DFT results

* tetragonal ordered In0.5Ga0.5N (P-4m2), -1% biaxial strain in the (001) plane: GFN1-xTB (tight binding) lowest Γ-point phonon frequency excluding acoustic modes (imaginary reported as negative) 102.8 1/cm
* Co3Si2 (P-6m2): WC (remark: doubtful: it includes the strain energy of another functional's geometry) formation energy per atom -0.4 eV/atom
* orthorhombic ordered Zr0.5Ti0.5O2 (Cmmm), +1% biaxial strain in the (001) plane: PET-OMAD-S+D3(BJ) (machine-learned potential) strain energy 2.434 meV atom⁻¹, mean in-plane stress σ∥ (positive = tensile) 3.402 GPa
* Ge2Sb2Te5 (Cm), +1% biaxial strain in the (001) plane: PBEsol atomic volume 30 Å³/atom
* tetragonal ZnGeSn2N4 (I-4): TPSS density of states N(E) averaged over approximately EF ± 0.2 eV 0.153 states/eV per atom
* monoclinic ordered Si0.5Sn0.5 (C2/m): PBEsol bulk modulus 62 GPa
* TaPtSe2Te2 (P2/m): rev-vdW-DF2 formation energy per atom -0.3 eV/atom
* hexagonal V2NbN3 (P-6m2): PBE formation energy per atom -1.1 eV/atom
* trigonal ordered AlP0.5As0.5 (P3m1): PBE0 calculated E_gap 3.1 eV
* orthorhombic ordered GaP0.25As0.5Sb0.25 (Pmm2): PBEsol lowest Γ-point phonon frequency excluding acoustic modes (imaginary reported as negative) 53.22 1/cm
* rhombohedral ordered CdS0.5Te0.5 (R3m): RPBE bulk modulus 36 GPa
* Zn4SeTe3 (P4mm): LDA CBM effective mass 0.25 m_0
* PtSe2 (platinum diselenide), two-dimensional crystal: GFN1-xTB (tight binding) average in-plane Young's modulus Y2D 46.28 N/m
* monoclinic Sc5In2N7 (C2/m): LDA calculated direct gap Eg,dir 0.873 eV
* orthorhombic Pb2HfSnO6 (Pmm2): PBE formation energy per atom -2.0 eV/atom
* cubic LiCa2Ga (Fm-3m): PBEsol atomic volume 26 Å³/atom
* rhombohedral CuCrS2 (copper chromium disulfide) (R3m), +3% biaxial strain in the (0001) plane, other dimensions held: PET-OMat-S (machine-learned potential) (remark: without LO-TO splitting) top zone-centre optical mode 367 1/cm
* tetragonal YGaP2 (P-4m2): r²SCAN formation energy per atom -0.7 eV/atom
* orthorhombic ordered Sn0.25Ge0.25Si0.5O2 (Immm), +2% uniaxial strain along [100], other dimensions held: r²SCAN avg. NN distance rNN 1.833 angstrom, shortest bond length from Ge to its first coordination sphere 1.882 angstrom, longest Ge–X distance (X = first-shell neighbor) 1.997 angstrom
* monoclinic Zn6S5Te (Cm): PBE formation energy per atom -0.7 eV/atom
* tetragonal BaLiAgGeSe4 (I-4), +2% uniaxial strain along [001]: r²SCAN (remark: doubtful) static dielectric constant κ 10
* hexagonal MgPb (P63/mmc): PBEsol density of states N(E) averaged over approximately EF ± 0.2 eV 0.501 states/eV per atom, mean Fermi speed 8.315 10⁵ m/s, directionally averaged bare plasma frequency 6.892 eV, Drude ħω_p (ab-plane component) 6.941 eV, ħω_p,c 6.793 eV, bulk resistivity × MFP, directional mean 10.55 10⁻¹⁶ Ω m²
* triclinic ordered Cd0.5Zn0.5PtF6 (P-1), -4.5% biaxial strain in the (001) plane, other dimensions held: PBE+rVV10L (remark: doubtful) directional harmonic mean hole mass ⟨1/mh*⟩⁻¹ 3.201 m_0
* Ni4SiGe3 (Pmn21): WC (remark: doubtful: it includes the strain energy of another functional's geometry) formation energy per atom -0.4 eV/atom
* LiNd2AgSb4 (P-4m2): PET-OMat-S (machine-learned potential) formation energy per atom -0.8 eV/atom
* rhombohedral ordered Bi2S1.5Te1.5 (R3m): LDA (remark: doubtful: it includes the strain energy of another functional's geometry) formation energy per atom -0.4 eV/atom
* tetragonal WAl (P4/mmm): optB88-vdW density of states N(E) averaged over approximately EF ± 0.2 eV 0.555 states/eV per atom, mean Fermi speed 7.557 10⁵ m/s
* Sc2BGe2 (I4/mmm): WC density of states N(E) averaged over approximately EF ± 0.2 eV 0.566 states/eV per atom
* monoclinic CdSnGe2O7 (C2): LAK CBM effective mass 0.28 m_0
* sphalerite zinc selenide: PBEsol calculated direct gap Eg,dir 1.241 eV; vs measured: band gap 2.58 eV (sphalerite, at Γ)
* trigonal ordered BiTe0.5Se0.5 (P3m1), +2% biaxial strain in the (0001) plane: PBE+D3(BJ) strain energy 5.313 meV atom⁻¹, mean in-plane stress σ∥ (positive = tensile) 1.339 GPa
* cubic InAlO3 (Pm-3m): r²SCAN formation energy per atom -2.1 eV/atom